r2SCAN on HSE06 geometries predicts that Cl on C's site next to Ga on Si's site in 4H-SiC (P63mc) (4H polytype, charge -1, spin 1/2, on the hexagonal site of C and the hexagonal site of Si, about C1 symmetry, nucleus: C with 4 Si at 1.84 to 1.89 Å, 1.84 Å from the atom with the most spin) has a Voronoi atomic spin population ρ of 0.034 electrons.
DD-PBE0 on HSE06 geometries gives Fe incorporated on the Si sublattice (Fe_Si) in zinc-blende SiGe (an ordered alloy, charge 0, spin 2, about C3v symmetry, nucleus: Fe with 4 Ge at 2.42 to 2.47 Å, part of the defect and with the most spin) a Voronoi atomic spin population ρ of 3.440 electrons.
PBEsol on HSE06 geometries predicts that the Sr-Mg pair (Sr_Hf–Mg_Hf) in HfZrO₄ (Pc, monoclinic) (polar orthorhombic phase, Hf and Zr in alternate (001) planes, charge -1, spin 1/2, about C1 symmetry, nucleus: Hf with 7 O at 2.05 to 2.27 Å, 4.56 Å from the atom with the most spin) (remark: this charge is never the stable one) has a Voronoi atomic spin population ρ of 0.001 electrons.
DD-PBE0 on HSE06 geometries predicts that Ca on Hf's site next to N on O's site in monoclinic HfO2 (P21/c) (charge +1, spin 1, on the O site with 3 Hf at a mean 2.08 Å, about C1 symmetry, nucleus: Hf with 7 O at 2.03 to 2.36 Å, 3.13 Å from the atom with the most spin) has a Voronoi atomic spin population ρ of 0.014 electrons.
PBEsol on HSE06 geometries gives the Si-Ge pair (Si_Zr–Ge_Zr) in monoclinic ZrO₂ (charge -1, spin 1/2, about C1 symmetry, nucleus: Si with 4 O at 1.65 to 1.71 Å, part of the defect, 3.95 Å from the atom with the most spin) (remark: this charge is never the stable one) a Voronoi atomic spin population ρ of 0.002 electrons.
r2SCAN on HSE06 geometries gives the vacancy-Cd pair (v_P–Cd_Ga) in zinc-blende GaP (charge +1, spin 1/2, about Cs symmetry, nucleus: Ga with 4 P at 2.36 to 2.39 Å, 3.68 Å from the atom with the most spin, mean of 2 alike, the lower in isotropic coupling's size of 2 such) (remark: this charge is never the stable one) a Voronoi atomic spin population ρ of 0.007 electrons.
PBEsol on HSE06 geometries predicts that Cd on Ga's site next to Sn on Ga's site in wurtzite GaN (P63mc) (charge +1, spin 1/2, about Cs symmetry, nucleus: Cd with 4 N at 2.13 to 2.25 Å, part of the defect, 2.25 Å from the atom with the most spin) has a Voronoi atomic spin population ρ of 0.035 electrons.
HSE06 hybrid DFT gives the Ti-Si pair (Ti_Si–Si_N) in beta-Si₃N₄ (charge +3, spin 1, on the N site with 3 Si at a mean 1.74 Å, about Cs symmetry, nucleus: Si with 3 N at 1.70 to 1.75 Å, 2.71 Å from the atom with the most spin, mean of 2 alike) a Voronoi atomic spin population ρ of 0.047 electrons, a s-projected spin magnetization within the atom's PAW sphere of 0.002 electrons, a spin-up minus spin-down p occupation in the atom's PAW sphere of 0.010 electrons and a d-projected spin magnetization within the atom's PAW sphere of 0.005 electrons.
PBEsol on HSE06 geometries gives the Mg-C pair (Mg_Al–C_O) in alpha-Al₂O₃ (charge 0, spin 1/2, about C1 symmetry, nucleus: Al with 5 O at 1.79 to 2.06 Å and 1 C at 2.00 Å, 2.0 Å from the atom with the most spin) a Voronoi atomic spin population ρ of 0.025 electrons.
r2SCAN on HSE06 geometries predicts that the Sn-Mg pair (Sn_C–Mg_C) in diamond (C) (charge +2, spin 1, about C3v symmetry, nucleus: C with 3 C at 1.50 to 1.51 Å and 1 Sn at 2.01 Å, with the most spin, mean of 3 alike) (remark: probably depends on the cell's size) has a Voronoi atomic spin population ρ of 0.199 electrons.
r2SCAN on HSE06 geometries gives Ge on La's site next to Ge on La's site in hexagonal La2O3 (P-3m1) (charge +1, spin 1/2, about C1 symmetry, nucleus: La with 7 O at 2.34 to 2.76 Å, 3.44 Å from the atom with the most spin, mean of 2 alike) (remark: this charge is never the stable one) a Voronoi atomic spin population ρ of 0.003 electrons.
DD-PBE0 on HSE06 geometries predicts that the Se-Sb pair (Se_Si–Sb_Si) in c-Si (charge 0, spin 1/2, about C3v symmetry, nucleus: Si with 4 Si at 2.36 Å, 4.46 Å from the atom with the most spin, mean of 3 alike) (remark: probably depends on the cell's size) has a Voronoi atomic spin population ρ of 0.002 electrons.